Computed values

With r²SCAN, we obtain for C15 ScFe$_2$(331) surface a surface energy γ of 2.10 J/m^2. Calculations on MAB phase Mn$_2$AlB$_2$ with r2SCAN+DMFT at 600 K with a fixed double counting, paramagnetic, from the conductivity under 0.5 eV yield a ħω_p (DMFT, σ(ω) integrated from 0 to 0.5 eV) of 2.66 eV. Calculations on Ba$_3$Sc$_2$O$_5$Cl$_2$ (I4/mmm) with HSE06+D3 yield a magnetic moment of 0.00 Bohr magnetons per atom. Calculations on TiVGeC (P6$_3$mc) with r²SCAN yield a ⟨ε$_2$^inter⟩ (λ = 800–2500 nm) of 32.9, a volume-normalized absorption cross-section of a small spherical particle in water, averaged over λ = 700–1350 nm of 6.1 μm² per μm³ and a volume-normalized absorption cross-section of a small spherical particle in water, averaged over λ = 400–700 nm of 12.6 μm² per μm³. With anisotropic Eliashberg theory in r2SCAN, we obtain for LaPdSi2 (Cmcm) an anisotropic Eliashberg Tc with the r2SCAN functional (incl. SOC correction, if any) of 0.6 K. With Boltzmann transport at a constant relaxation time (r2SCAN's bands fitted to HSE06's, with spin-orbit coupling), we obtain for BaIn$_2$Sb$_4$ (Pnma) (temperature: 600, bands: hse06, doping: 19) a S (n$_e$ = 10¹⁹ cm⁻³, T = 600 K, constant τ) of -321 μV/K, an electron conductivity effective mass at 600 K and a carrier concentration of 10¹⁹ cm⁻³ of 0.29 m₀, a Fermi surface complexity factor at an electron concentration of 10¹⁹ cm⁻³ and 600 K of 3.0, a maximum n-type power factor at 600 K (τ = 10 fs) of 18.7 μW/(cm K²), an n-type PF_max (best axis, 600 K, τ = 10 fs) of 52.5 μW/(cm K²) and an n-type PF_best/PF_worst at 600 K and the optimal doping for the best axis of 27.9. Calculations on ordered Cd$_{0.5}$Zn$_{0.5}$Te$_{0.25}$S$_{0.75}$ (C2) with r2SCAN+rVV10 yield an E$_f$ of -0.76 eV per atom. With r²SCAN, we obtain for TaAl$_2$(013) surface (Pnma) a surface energy γ of 1.61 J/m^2. Calculations on Ni$_6$SiAs (Cmcm) with r²SCAN yield a logarithmic average phonon frequency ω$_{log}$ in r2SCAN of 13.4 meV and an electron–phonon coupling constant times mean square phonon energy in r2SCAN of 96 meV². Calculations on MgBeGe$_2$P$_4$ (I$\bar{4}$) with B3LYP yield a cell volume per atom of 20.3 A^3/atom. With Meep, on r2SCAN, we obtain for AcMgPb (I4/mmm) a wire-grid polarizer extinction ratio at 365 nm of 32.6 dB and a wire grid polarizer transmission (365 nm) of 67 %. With G0W0 from r2SCAN, we obtain for Zr2GaC (P63/mmc) a G0W0 electron lifetime at 2 eV of 8.6 fs, an electron IMFP at 2 eV (G0W0) of 5.1 nm, an electron IMFP at 5 eV (G0W0) of 0.9 nm, a G0W0 hole lifetime at 2 eV of 6.4 fs and a hole λ$_{inel}$ (2 eV, G₀W₀) of 2.0 nm. With r²SCAN, we obtain for SrRh2B2 (Fddd) a G-modulus of 63 GPa and an elastic modulus (E) of 166 GPa. Calculations on Ca$_2$GaN(001) surface (Cmcm) with r²SCAN yield a surface energy γ of 0.76 J/m^2. Calculations on monoclinic FeGe(110) surface with r²SCAN yield a surface energy γ of 1.26 J/m^2. Calculations on Sr3Ir (Cmcm) with r²SCAN yield an E$_f$ of -0.17 eV per atom. Calculations on Sc$_2$GeO$_5$ (C2/c) (gap: G0W0) with G0W0 from r2SCAN yield a calculated minimum direct G0W0 band gap without excitonic effects of 6.94 eV. Calculations on rhombohedral BiFeO$_3$ (R3c) (temperature: 300, mass of: Bi, mass: 45.0) with Boltzmann equation in r2SCAN+U, with Bi's mass set to 45 (remark: without scattering by spins) yield a directionally averaged κ$_L$ at 300 K from the r2SCAN+U phonon BTE with one element's mass altered of 4.40 W/mK, a κ$_L$ along the highest-κ$_L$ direction with one element's mass modified (BTE, r²SCAN+U, 300 K) of 4.59 W/mK, a r2SCAN+U BTE phonon thermal conductivity κ$_{ph}$ in the direction of poorest heat conduction at 300 K, with one element's atomic mass changed of 4.31 W/mK, a max/min anisotropy of κ$_{lat}$ at 300 K from the r2SCAN+U phonon BTE with mass substitution on one element of 1.07, an average isotopically pure lattice thermal conductivity at 300 K (BTE, r2SCAN+U, atomic mass of one element modified) of 4.40 W/mK and a r²SCAN+U phonon BTE thermal conductivity in the a direction at 300 K with a modified mass for one atomic species of 4.31 W/mK. With HSEsol, we obtain for Hg3BeSe4 (I-42m) an E$_f$ of -0.46 eV per atom. With Boltzmann equation in r2SCAN+U, we obtain for grattarolaite (Fe$_3$O$_3$(PO$_4$)) a proportion of κ$_{lat}$ due to intermode phonon tunnelling at 300 K (Boltzmann transport, r²SCAN+U) of 9.23 % and a mean phonon Γ/ω at 300 K (r2SCAN+U BTE) of 2.96 %. With r2SCAN+U, we obtain for Mg2MnWO6 (R3) a largest site-resolved magnetic moment of 4.10 μB, a net magnetization of 0.00 T and a lowest energy among non-FM spin configurations, referenced to FM of -3 meV per magnetic atom. In the lab, Nb5Si3 (I4/mcm) shows a resistivity of 40 μΩ cm. With phonons alone in r2SCAN, at 300 K, we obtain for Nb5Si3 (I4/mcm) an electron mean free path λ at 300 K (r2SCAN, with any SOC correction) of 7.4 nm and an electron-phonon resistivity ρ$_e$-ph at T = 300 K of 25.41 micro-ohm cm. Calculations on ScSbTe (Pnma) with r2SCAN+rVV10 yield a cell volume per atom of 25.2 A^3/atom. With r²SCAN, we obtain for Pt$_8$Ga (I4/mmm) an E$_f$ of -0.20 eV per atom.